Simulation summary

Within DFT (PBEsol), ordered In₀.₂Al₀.₈Sb (I4̄) is found to have a lowest optical phonon at the zone centre (negative if imaginary) of 62.86 cm⁻¹.
Within PET-OMat-S (machine-learned potential), MgZn₂Se₂Te (Cmc2₁) is found to have a volume of 27 Å³ per atom.